Computed values

When Hf$_{3}$Al$_{3}$C$_{5}$(10$\bar{1}$1) (space group P6$_{3}$/mmc, #194) (top layer Hf (out of HfAlC), then Al (out of AlC), C, Al (out of HfAl$_{2}$), C, C (out of AlC), Al (out of HfAlC), C, Hf, Hf, HfC (out of HfAlC), Al (out of AlC), C, C, HfAl (out of HfAl$_{2}$), C, C (out of AlC) and HfAlC and, on the other side, top layer Al (out of AlC), then C, Al (out of HfAl$_{2}$), C (out of AlC), Al (out of HfAlC), C, Hf, HfC (out of HfAlC), Al (out of AlC), C, HfAl (out of HfAl$_{2}$), C, C (out of AlC), AlC (out of HfAlC) and C) is calculated with r2SCAN, the mean surface energy is 2.60 J/m² and the mean tensile surface stress averaged over directions is 2.6 N/m. We ran r2SCAN on As migration by the interstitial mechanism in ZnSe (zinc-blende, charge +1) (remark: this method missed its lab check) and found that its migration barrier (in all three dimensions) is 0.70 eV. We ran r2SCAN on copper at an interstitial site in α-quartz SiO$_{2}$ (remark: the host may rearrange around Cu_i(-1)) and found that its transition level above valence band (+1/-1) is 4.95 eV. We ran r2SCAN+rVV10 on SnPO$_{3}$F (space group P2$_{1}$/c, #14) and found that its layer thickness between outermost nuclei is 4.70 Å, its layer spacing in the crystal is 6.22 Å and its shortest contact between layers is 2.66 Å. We ran HSE06 on a sulfur-site vacancy in ordered CdTe$_{0.75}$S$_{0.25}$ (space group Pmn2$_{1}$, #31) and found that its transition level above valence band (+2/0) is 0.78 eV and its transition level below conduction band (+2/0) is 0.86 eV. When the (010) surface of Cs2Ge2Se5 (space group C2/c) (ending in Se over 2 Se, from the bulk band edges) is calculated with r2SCAN+rVV10, the ionization energy is 5.1 eV. We ran r2SCAN on $\mathrm{Mg_{i}}$ diffusion in SiC (4H, 2+ charge state) (remark: this method missed its lab check) and found that its migration barrier (within the (0 0 1) plane) is 2.50 eV. When indium replacing cadmium in ordered Mg$_{0.25}$Cd$_{0.75}$Te (space group I$\bar{4}$2m, #121) (2b position, fractional coordinates 0, 0, 0.5, optimal growth conditions for forming the defect) is calculated with r2SCAN+rVV10 with HSE06 band edges (remark: further charges may be stable), the formation energy with Fermi level at valence band top (charge +1) is -0.92 eV and the formation energy with Fermi level at valence band top (charge -1) is 2.83 eV.